Ni2Co7 (Immm); PET-OMat-S (machine-learned potential); lowest zone-center optical phonon frequency (negative if imaginary) 70.20 cm-1
BaLaNiBiO6 (Cm); CHGNet 0.3.0 (machine-learned potential); lowest zone-center optical phonon frequency (negative if imaginary) -133.8 cm-1
IrCu (I41/amd); PBEsol; lowest zone-center optical phonon frequency (negative if imaginary) 132.4 cm-1
Pb5CdSn2Se8 (Cm); PET-OMat-S (machine-learned potential); lowest zone-center optical phonon frequency (negative if imaginary) 23.44 cm-1
FePd2 (Pnma); PET-OMat-S (machine-learned potential); lowest zone-center optical phonon frequency (negative if imaginary) 50.69 cm-1
Ca2Rh3Pt (R-3m); optB88-vdW; lowest zone-center optical phonon frequency (negative if imaginary) 80.29 cm-1
Ti4MnPd3 (P4/mmm); MACE-MPA-0 (machine-learned potential); lowest zone-center optical phonon frequency (negative if imaginary) 51.83 cm-1
InGaBi2 (I-42d); PET-OMAD-S (machine-learned potential); lowest zone-center optical phonon frequency (negative if imaginary) 21.75 cm-1
Bi2SeO6 (Ccce); MACE-MPA-0 (machine-learned potential); lowest zone-center optical phonon frequency (negative if imaginary) 56.30 cm-1
HfTi7N8O4 (Imm2); PBEsol; lowest zone-center optical phonon frequency (negative if imaginary) 99.83 cm-1
Li2NiIn (F-43m); PBEsol; lowest zone-center optical phonon frequency (negative if imaginary) 160.9 cm-1
C4H4N8O2 (P2_1/c), under an applied pressure of 4.5 GPa; PET-OMAD-S+D3(BJ) (machine-learned potential); lowest zone-center optical phonon frequency (negative if imaginary) 75.84 cm-1
Pd6Au5Ag (P2/m); MACE-MPA-0 (machine-learned potential); lowest zone-center optical phonon frequency (negative if imaginary) 53.62 cm-1
RbAuS2 (Cmcm); MACE-MPA-0 (machine-learned potential) (remark: doubtful: it relaxed to a cell whose proportions differ from the given one's by over 8%); lowest zone-center optical phonon frequency (negative if imaginary) -31.99 cm-1
Ca2Au6In (Fm-3m); PET-MAD-S 1.6 (machine-learned potential); lowest zone-center optical phonon frequency (negative if imaginary) 33.24 cm-1
ReZrSe4 (Cmmm); PET-OMat-S (machine-learned potential); lowest zone-center optical phonon frequency (negative if imaginary) 19.61 cm-1
carbon bisulfide (Pnma); LDA; lowest zone-center optical phonon frequency (negative if imaginary) 29.95 cm-1
Rb2FeSe2O6 (R-3m); r2SCAN; lowest zone-center optical phonon frequency (negative if imaginary) -576.1 cm-1
Pt3Ir2Al (Cmmm); SevenNet-0 (machine-learned potential); lowest zone-center optical phonon frequency (negative if imaginary) 22.36 cm-1
KHf2PbS6 (C2/c); MACE-MPA-0 (machine-learned potential); lowest zone-center optical phonon frequency (negative if imaginary) 38.40 cm-1
TaMnAl2 (P4/mmm); HSEsol (remark: doubtful: it relaxed to a cell whose proportions differ from the given one's by over 8%); lowest zone-center optical phonon frequency (negative if imaginary) 124.3 cm-1
Bi2AsTe (R-3m); PBEsol; lowest zone-center optical phonon frequency (negative if imaginary) 53.77 cm-1
CsRbPdGe2 (P-6m2); r2SCAN; lowest zone-center optical phonon frequency (negative if imaginary) 15.32 cm-1
arsenic(V) chloride (P6_3/mmc); LDA; lowest zone-center optical phonon frequency (negative if imaginary) -42.42 cm-1
NaCaTlSn (F-43m); rev-vdW-DF2; lowest zone-center optical phonon frequency (negative if imaginary) 49.17 cm-1
Ti2Fe2Rh2ZnAl (P-4m2); PET-OMat-S (machine-learned potential); lowest zone-center optical phonon frequency (negative if imaginary) 126.4 cm-1
L12 YPt3; PET-OMAD-S (machine-learned potential); lowest zone-center optical phonon frequency (negative if imaginary) 121.9 cm-1
Fe5Ir (Cmmm); MACE-MPA-0 (machine-learned potential); lowest zone-center optical phonon frequency (negative if imaginary) 127.0 cm-1
Al4SbAs3 (Amm2); MACE-MPA-0 (machine-learned potential); lowest zone-center optical phonon frequency (negative if imaginary) 61.17 cm-1
Rb2PuCl6 (P-3m1); PBEsol; lowest zone-center optical phonon frequency (negative if imaginary) -26.60 cm-1
CaHfPb2O6 (P4mm); SevenNet-l3i5 (machine-learned potential); lowest zone-center optical phonon frequency (negative if imaginary) -64.45 cm-1
CaVNO2 (I4/mcm); PET-OMat-S (machine-learned potential); lowest zone-center optical phonon frequency (negative if imaginary) -572.8 cm-1